Computed values

formula & symmetry & method & effective mass of electrons [m_0] \\
\hline
AlMnSi & No. 107 & HSE06 & 0.94 \\